r2SCAN predicts that an O atom (bonded to 1 In, 1 Ga and 1 Zn; 3.54 Å from the defect) at interstitial H (charge +1; as a hydroxyl; nearest metals Zn at 2.5 Å, Ga at 2.5 Å, Zn at 2.5 Å, Ga at 2.7 Å and Zn at 3.0 Å) in a-InGaZnO4 at a low density of 5.53 g/cm³ (remark: not checked against measurements; a learned potential made the glass; without the cell's charged background, about 0.2 eV higher per unit of positive charge; with the core hole its sign may differ) has an O 1s BE shift (initial state only) vs. mean O BE of the defect-free film of 0.06 eV and an initial-state ΔBE(O 1s) vs. the same atom without the defect of 0.15 eV.